Simulation summary

DFT-r2SCAN run on amorphous 1:1:2 indium-gallium-zinc oxide, Ga atom (bonded to 4 O; 3.97 Å from the defect) at an O vacancy (charge +2; the missing O was bonded to 2 In and 2 Zn; nearest metals Zn at 1.7 Å, In at 2.6 Å, Ga at 3.0 Å, Zn at 3.1 Å and Zn at 3.2 Å) (remark: such values missed their lab check; a learned potential made the glass; includes a lasting rearrangement of the glass; the sign means little, as η is near 1) finished: quadrupole interaction constant C_Q of the ⁷¹Ga nucleus = 10.2 MHz, electric field gradient asymmetry parameter = 0.91
PBEsol on rescaled r2SCAN geometries run on TiSi2 (space group Cmcm), F bound to the Ti vacancy (remark: not checked against measurements) finished: log10 of the vacancy concentration per host atom required to trap 50% of the F at 100 °C = -27.6, log10 of the vacancy concentration per host atom required to trap 50% of the F at 400 °C = -15.6, log10 of the vacancy concentration per host atom required to trap 50% of the F at 800 °C = -10.0
rev-vdW-DF2 run on double Se vacancy on adjacent sites of the same plane in free-standing monolayer 1T-HfSe2 (remark: a further charge may be stable) finished: charge state with the lowest formation energy at midgap EF = 1 e
harmonic transition-state theory on RPBE//rev-vdW-DF2 run on the reaction Sc(CH3CH(CH2)CH3)Br2* + H* → ScBr2* + CH3CH(CH3)CH3* on Al/Sc-terminated Al3Sc(111) (remark: the saddle is only one stage's, and another may be higher; DFT didn't follow the whole path) finished: log10 of the site-normalized forward rate constant in s⁻¹ at unit coverages, 200 °C = 6.3, log10 of the site-normalized forward rate constant in s⁻¹ at unit coverages, 300 °C = 7.5, log10 of the site-normalized forward rate constant in s⁻¹ at unit coverages, 400 °C = 8.4, log10 of the backward rate constant in site⁻¹ s⁻¹ at 300 °C and unit coverages = 4.4